DFT results

GaAs(110) surface carrying 11.8 adsorbed hydrogen atoms per nm², with no adsorbates beforehand, 1.35 nm² cell | r²SCAN+rVV10 (remark: a rebuilt layer, which a real surface needn't reach; this method missed its lab check on level shifts) | highest occupied state of the slab's upper half relative to the vacuum level -5.41 eV | conduction band minimum of the slab's upper half relative to vacuum -3.63 eV